Calculated properties

We ran rev-vdW-DF2//r2SCAN+rVV10 on SiH3(NEt2) adsorbed on a free monolayer of MoS2 (non-dissociative adsorption, θ = 0.72 nm⁻²) (remark: not checked against measurements) and found that its adsorption energy, defined as E(adsorbate/surface) − E(surface) − E(free adsorbate) is -0.50 eV.

We ran RPBE-D3//r2SCAN+rVV10 on CF3COOH on non-crystalline SiO2 with 4.1 F per nm² (non-dissociative adsorption, θ = 0.69 nm⁻²) (remark: not checked against measurements; one small patch, and a learned potential made the glass; the surface is metastable, as it has a lower form) and found that its adsorption energy, defined as E(adsorbate/surface) − E(surface) − E(free adsorbate) is -0.40 eV.

We ran HSE06-D3//r2SCAN+rVV10 on C2H6 adsorbed on fluorinated monoclinic HfO2(-111), with 18.3 F per nm² (coverage 0.76 per nm², intact) (remark: not checked against measurements; the surface is metastable, as it has a lower form) and found that its adsorption energy, defined as E(adsorbate/surface) − E(surface) − E(free adsorbate) is -0.28 eV.

We ran RPBE//rev-vdW-DF2 on AlH3(N(CH3)3) on the Al/Ni-terminated NiAl(110) surface (remark: the same calculation in rev-vdW-DF2 missed its lab check) and found that its energy of adsorption (negative = exothermic) is -1.05 eV and its ΔEf [Al(s), CH4(g), NH3(g), H2(g) reference] is 2.32 eV.

When TiCl4 adsorbed on bare zinc-blende ZnS(110) (non-dissociative adsorption, θ = 0.82 nm⁻²) is calculated with rev-vdW-DF2//r2SCAN+rVV10 (remark: the same calculation in r2SCAN+rVV10 missed its lab check), the adsorption energy, defined as E(adsorbate/surface) − E(surface) − E(free adsorbate) is -0.61 eV.

When CF3COOH on p(2×1)-O/Mo(110), 0.5 ML O in threefold hollows (non-dissociative adsorption, θ = 0.89 nm⁻²) is calculated with vdW-DF2 (remark: not checked against measurements; at best metastable, as a reacted form is lower in r2SCAN+rVV10), the adsorption energy, defined as E(adsorbate/surface) − E(surface) − E(free adsorbate) is -0.73 eV.

When Si2Cl6 on p(2×1)-O/W(110), 0.5 ML O in threefold hollows (non-dissociative adsorption, θ = 0.88 nm⁻²) is calculated with vdW-DF2 (remark: not checked against measurements; at best metastable, as a reacted form is lower in r2SCAN+rVV10), the adsorption energy, defined as E(adsorbate/surface) − E(surface) − E(free adsorbate) is -0.58 eV.

We ran r2SCAN+rVV10 on HfCl4 adsorbed on Si(111), with one F on each top Si atom (coverage 0.87 per nm², intact) (remark: not checked against measurements; an idealized termination; at best metastable, as a reacted form is lower in r2SCAN+rVV10) and found that its adsorption energy, defined as E(adsorbate/surface) − E(surface) − E(free adsorbate) is -0.36 eV.

We ran r2SCAN+rVV10//rev-vdW-DF2 on RhCl(CO)2 adsorbed on Rh(111) precovered with 23.8 B per nm² (1.01 nm² cell) (remark: the same calculation in rev-vdW-DF2 missed its lab check on clean surfaces; the surface itself rearranges; an adsorbed state may be short-lived; it may split as it lands; the layer has a lower arrangement that the search missed; the slab's lower magnetic state isn't used) and found that its energy of adsorption (negative = exothermic) is -4.34 eV and its coverage-induced change in adsorption energy from the clean surface (positive if weaker) is -0.21 eV.

We ran HSE06-D3//r2SCAN+rVV10 on ZnEt2 adsorbed on β-Si3N4(0001) with 6.0 F and 6.0 NH per nm² (non-dissociative adsorption, θ = 0.67 nm⁻²) (remark: not checked against measurements) and found that its adsorption energy, defined as E(adsorbate/surface) − E(surface) − E(free adsorbate) is -0.58 eV.

We ran rev-vdW-DF2//r2SCAN+rVV10 on SiF4/fluorinated β-Ga2O3(010) (F_t 2.9 nm⁻², F_br 8.7 nm⁻²) (non-dissociative adsorption, θ = 0.73 nm⁻²) (remark: not checked against measurements; the surface is metastable, as it has a lower form) and found that its adsorption energy, defined as E(adsorbate/surface) − E(surface) − E(free adsorbate) is -0.47 eV.

When EtI adsorbed on bare Cu(111) (non-dissociative adsorption, θ = 1.14 nm⁻²) is calculated with vdW-DF2 (remark: the same calculation in r2SCAN+rVV10 missed its lab check), the adsorption energy, defined as E(adsorbate/surface) − E(surface) − E(free adsorbate) is -0.44 eV.

When NO on H-covered Ru(0001) (θ_H = 1 ML, fcc hollows) (non-dissociative adsorption, θ = 0.99 nm⁻²) is calculated with rev-vdW-DF2 (remark: not checked against measurements; a bond of the surface opens), the adsorption energy, defined as E(adsorbate/surface) − E(surface) − E(free adsorbate) is -1.42 eV.

When Hf(MeCp)2Me(OMe) adsorbed on bare Cu2O(111) (non-dissociative adsorption, θ = 0.81 nm⁻²) is calculated with r2SCAN+rVV10 (remark: not checked against measurements; at best metastable, as a reacted form is lower in r2SCAN+rVV10), the adsorption energy, defined as E(adsorbate/surface) − E(surface) − E(free adsorbate) is -2.17 eV.

When Zr(NMe2)4 adsorbed on bare rutile TiO2(110) (coverage 0.87 per nm², intact) is calculated with rev-vdW-DF2//r2SCAN+rVV10 (remark: not checked against measurements; partly dissociated, with a bond stretched by over 18%; the gap nearly closes, so it's sensitive to the cell and method; depends on the slab's thickness; at best metastable, as a reacted form is lower in r2SCAN+rVV10), the adsorption energy, defined as E(adsorbate/surface) − E(surface) − E(free adsorbate) is -2.27 eV.

When CO adsorbed on the O-precovered (7.3 nm⁻²), Si-terminated (112) surface of tetragonal MoSi2 (surface cell area 1.24 nm²) is calculated with rev-vdW-DF2 (remark: this method missed its lab check on clean surfaces; the surface itself rearranges; the layer rearranges into a lower form than its reference; the layer has a lower arrangement that the search missed; may include a further rebuilding of the surface), the energy of adsorption (negative = exothermic) is -1.10 eV and the coverage-induced change in adsorption energy from the clean surface (positive if weaker) is -0.34 eV.